DFT results

activated complex of the gas-phase reaction in which SiH₂Cl₂ silylates RhCl(CO)₂ to yield Rh(SiHCl₂)(CO)₂ and HCl, step 1 of 2 on the singlet surface
functional: ωB97X-D3(BJ)
modulus of the imaginary frequency ω‡: 43 cm-1
d(Rh–H) of the additional bond between the reactants: 1.75 angstrom
MBO(Rh–H) for the additional bond between reactants 1 and 2: 0.29
Hirshfeld charge of the first reactant fragment: -0.09 e

[SiCl₃(CH₂CH₂CH₃)···cyclo-(OSiH₂OSiH₂OSiH₂)]‡ transition state on the gas-phase pathway to SiCl₂(CH₂CH₂CH₃)(OSiH₂OSiH₂OSiH₂Cl), singlet path; second reactant: a molecular model of a siloxane ring of three Si; surface modeled: silica
functional: ωB97X-D3(BJ)
modulus of the imaginary frequency ω‡: 147 cm-1
Hirshfeld charge of the first reactant fragment: 0.03 e

transition state of the gas-phase oxidative addition Ru(C2H5)Cp(CO) + Si2H6 → Ru(C2H5)(SiH3)2Cp(CO), singlet-state reaction
functional: ωB97X-D3(BJ)
modulus of the imaginary frequency ω‡: 500 cm-1
Hirshfeld charge of the first reactant fragment: 0.08 e

transition state of the gas-phase oxygen transfer MoOCl4 + CO → MoCl4 + CO2, on the triplet surface
functional: ωB97X-D3(BJ)
modulus of the imaginary frequency ω‡: 469 cm-1
Hirshfeld charge of the first reactant fragment: -0.14 e
N_α − N_β on the first reactant fragment: 1.72

abstraction TS for HfF₄(g) + SiH₃(g) → HfF₃(g) + SiH₃F(g), doublet pathway
functional: ωB97X-D3(BJ)
modulus of the imaginary frequency ω‡: 153 cm-1
d(Hf–Si) of the additional bond between the reactants: 2.84 angstrom
MBO(Hf–Si) for the additional bond between reactants 1 and 2: 0.55
Hirshfeld charge of the first reactant fragment: -0.10 e
N_α − N_β on the first reactant fragment: 0.54

first-order saddle point along the gas-phase oxidative-addition pathway from Ir(CH₂CHCH₂)(CO)₂ + SiH₂Cl₂ to Ir(CH₂CHCH₂)(SiH₂Cl)Cl(CO)₂, singlet-state reaction
functional: ωB97X-D3(BJ)
modulus of the imaginary frequency ω‡: 136 cm-1
Hirshfeld charge of the first reactant fragment: 0.12 e

transition state of the gas-phase oxidative addition MoCp(CO)(NO) + CH3OH → MoH(CH3O)Cp(CO)(NO), singlet-state reaction
functional: ωB97X-D3(BJ)
modulus of the imaginary frequency ω‡: 1276 cm-1
d(C–H) of the additional bond between the reactants: 1.68 angstrom
MBO(C–H) for the additional bond between reactants 1 and 2: 0.23
Hirshfeld charge of the first reactant fragment: 0.14 e

the transition state of the gas-phase silylation Al(CH3)2Cl + Si2H6 → Al(SiH3)(CH3)2 + SiH3Cl, singlet path
functional: ωB97X-D3(BJ)
modulus of the imaginary frequency ω‡: 289 cm-1
d(Al–Si) of the additional bond between the reactants: 2.82 angstrom
MBO(Al–Si) for the additional bond between reactants 1 and 2: 0.20
Hirshfeld charge of the first reactant fragment: -0.02 e

the transition state of the gas-phase abstraction CoCl2 + CH3 → CoCl + CH3Cl, triplet path
functional: ωB97X-D3(BJ)
modulus of the imaginary frequency ω‡: 562 cm-1
d(Co–C) of the additional bond between the reactants: 1.99 angstrom
MBO(Co–C) for the additional bond between reactants 1 and 2: 0.58
d(Co–H) of the additional bond between the reactants: 1.77 angstrom
MBO(Co–H) for the additional bond between reactants 1 and 2: 0.24
Hirshfeld charge of the first reactant fragment: -0.19 e

transition state of the gas-phase ligand exchange In(CH3)3 + SiH3N(CH3)2 → In(N(CH3)2)(CH3)2 + SiH3CH3, singlet-state reaction
functional: ωB97X-D3(BJ)
modulus of the imaginary frequency ω‡: 313 cm-1
d(In–Si) of the additional bond between the reactants: 3.01 angstrom
MBO(In–Si) for the additional bond between reactants 1 and 2: 0.12
Hirshfeld charge of the first reactant fragment: 0.09 e

transition state of the gas-phase ligand exchange Rh(MeCp)(chd) + AlH3 → RhH(chd) + AlH2(MeCp), singlet path, step 1 of 2; chd: 1,3-cyclohexadiene
functional: ωB97X-D3(BJ)
modulus of the imaginary frequency ω‡: 232 cm-1
d(Rh–Al) of the additional bond between the reactants: 2.97 angstrom
MBO(Rh–Al) for the additional bond between reactants 1 and 2: 0.18
Hirshfeld charge of the first reactant fragment: 0.29 e

transition state for gas-phase ligand exchange between RhCl(CO)₂ and SiH₂Cl₂ to give RhH(CO)₂ and SiHCl₃, step 2 of 2 on the singlet surface
functional: ωB97X-D3(BJ)
modulus of the imaginary frequency ω‡: 50 cm-1
d(Rh–Si) of the additional bond between the reactants: 2.49 angstrom
MBO(Rh–Si) for the additional bond between reactants 1 and 2: 0.62
Hirshfeld charge of the first reactant fragment: 0.12 e

transition state of the gas-phase protolysis Ru(EtCp)2 + HCOOH → Ru(EtCp)(HCOO) + EtCpH, singlet path; EtCpH: 1-ethylcyclopentadiene
functional: ωB97X-D3(BJ)
modulus of the imaginary frequency ω‡: 327 cm-1
Hirshfeld charge of the first reactant fragment: 0.56 e

transition state of the gas-phase ligand exchange Ru(CH3)Cp(CO)2 + SiH2Cl2 → RuCpCl(CO)2 + SiH2ClCH3, singlet-state reaction
functional: ωB97X-D3(BJ)
modulus of the imaginary frequency ω‡: 153 cm-1
Hirshfeld charge of the first reactant fragment: 0.53 e

CH₃CH₂OH + SiF(OSiH₃)₃ → HF + Si(OSiH₃)₃(OCH₂CH₃) transition state (gas phase), singlet path; second reactant: a molecular model of a fluoride; surface modeled: silica
functional: ωB97X-D3(BJ)
modulus of the imaginary frequency ω‡: 397 cm-1
Hirshfeld charge of the first reactant fragment: 0.29 e

the transition state of the gas-phase addition RuOF4 + NH3 → Ru(NH2)(OH)F4, singlet path
functional: ωB97X-D3(BJ)
remark: spin-contaminated
modulus of the imaginary frequency ω‡: 1063 cm-1
Hirshfeld charge of the first reactant fragment: -0.10 e
magnitude of the net spin population on the first reactant's atoms: 0.02